r2SCAN gives RuDyB2 in Pnma, #62 a superconducting gap variation over the Fermi surface (r2SCAN) of 48 %, a clean-limit coherence length of 5.3 nm, a clean-limit London penetration depth (r2SCAN) of 132 nm, a λ⟨ω²⟩ (r2SCAN) of 1532 meV² and an Allen-Dynes logarithmic average frequency ωln calculated with the r2SCAN functional of 24.5 meV.

B3LYP gives Si2Se in Cmcm, #63 a theoretical minimum vertical gap between the valence and conduction bands of 1.31 eV, a theoretical band gap with SOC of 1.30 eV, a crystal density of 2.11 g/cc and a decomposition energy (negative if stable) of 66 meV atom⁻¹.

r2SCAN gives Al3YC3 in P6_3/mmc, #194 a crystal density of 3.91 g/cc, a decomposition energy (negative if stable) of -79 meV atom⁻¹ and a cohesive energy per atom of 5.82 eV per atom.

r2SCAN gives Cd2MgSe3 in Cmc2_1, #36 a net spin moment of 0.0 μ_B/atom.

HSE06 predicts that calcium scandate (CaSc2O4) in Pnma, #62 has a theoretical energy gap of 5.2 eV.

r2SCAN predicts that Ru2GeP in P2_1/c, #14 has an E_form of -0.5 eV per atom.

r²SCAN+U predicts that LiTiVO4 in Imma has a largest local moment of 1.49 μ_B, a net magnetization of 0.00 T and a ferromagnetic stabilization energy relative to the lowest competing magnetic order of -8 meV per magnetic atom.

r2SCAN gives the (110) surface of silver(I) fluoride (AgF) in Pm-3m, #221 a VBM depth below vacuum of 6.1 eV.

r2SCAN gives ZnNdCsTe3 in Cmcm, #63 an E_form of -1.3 eV per atom.

r2SCAN predicts that Er4GaTe3 in Cmmm has a spectral width of the hyperbolic region of 0.00 eV, a chroma in the L*a*b* color space of 4, a CIELAB lightness of 62, an a* of 4, a CIELAB yellow-blue coordinate b* of 1 and a lowest of the three principal plasma energies of 3.32 eV.

r2SCAN predicts that LiCoMnO4 in P4122 has a theoretical energy gap of 1.5 eV.

HSE06 predicts that CuPt-ordered AlGaAs2 in R3m, #160 has a frequency of the highest optical mode at Γ calculated with the HSE06 hybrid functional, neglecting LO–TO splitting of 367 1/cm, a HSE06 IIR of the most intense line of 472 km/mol per formula unit, a volume-normalised total infrared band strength at the HSE06 level of 11.65 km/mol per Å³, a HSE06 IR intensity ratio I_max/ΣI of 44 % and a ν (strongest IR line, HSE06) of 362 1/cm.

r²SCAN+rVV10 gives NbLiK2Se4 in Fddd, #70 a crystal density of 3.45 g/cc, a decomposition energy (negative if stable) of 9 meV atom⁻¹ and a cohesive energy per atom of 3.90 eV per atom.

r²SCAN+U gives CrGdTeO6 in P-31c, #163 a largest local moment of 6.88 μ_B, a net magnetization of 0.00 T and a ferromagnetic stabilization energy relative to the lowest competing magnetic order of -3 meV per magnetic atom.

r2SCAN predicts that CdCu2Sm2 in P4/mbm, #127 has a red-green coordinate a* minus yellow-blue coordinate b* of -8.7.

r²SCAN0, of the electrons alone, at long wavelengths predicts that pyrochlore Y2Hf2O7 in Fd-3m has a birefringence of 0.000 and a refractive index n of 1.949.

r2SCAN gives NaBeSb in P63/mmc a net spin moment of 0.0 μ_B/atom.

r2SCAN gives CdCsAsO4 in P2_1/m, #11 a theoretical energy gap of 3.3 eV.

r2SCAN predicts that BiSc3B4O12 in R32, #155 has a shear modulus of elasticity of 56 GPa and a Young modulus of 151 GPa.

r2SCAN gives MnNa2Cl4(010) surface in Pbam, #55 a surface formation energy of 0.3 J/m2.

AMSET without the carriers' screening of phonons (r²SCAN's bands fitted to HSE06's, with spin-orbit coupling) predicts that Lu2Se2S in Immm has a relative contribution of polar optical phonons to hole scattering in the pure crystal at 600 K of 99 %, a best-to-worst-axis S²σ ratio at 600 K from AMSET, at the hole concentration that maximises the best-axis S²σ of 1.5, a peak thermoelectric power factor (PF) for holes along the most favorable axis calculated with AMSET at 600 K of 4.5 μW/(cm K²), an AMSET electrical conductivity at 600 K for a hole concentration of 10¹⁹ cm⁻³ of 24 S/cm and a hole drift mobility μ computed using AMSET at a carrier density of 10¹⁹ cm⁻³ and 600 K of 15 cm²/(V s).

r2SCAN predicts that WC-type ZrSe in P-6m2 has a mean atomic volume of 20 Å^3/atom.

the Boltzmann equation for a metal (on r²SCAN's electron-phonon coupling, with PBEsol's spin-orbit correction) predicts that HfSc2N3 in Immm, #71 (spin-orbit: if heavy) has a ρph(300 K) from r2SCAN with any SOC correction of 10.09 micro-ohm cm, a phonon-limited resistivity at 300 K along the most conductive direction (r2SCAN, with any spin-orbit correction) of 9.47 micro-ohm cm, a r2SCAN electrical resistivity anisotropy ratio (max/min, including any SOC correction) of 1.11, an electron MFP at 300 K (r²SCAN, incl. SOC correction if any) of 14.2 nm, a r2SCAN Drude scattering time τ of electrons at 300 K, including any SOC correction of 14.9 fs and a line resistivity at 8 nm linewidth and 300 K (square cross-section, r2SCAN with any spin-orbit coupling correction) of 20.9 micro-ohm cm.

r²SCAN+rVV10 predicts that K2SrAu4 in R-3m has a mean atomic volume of 26 Å^3/atom.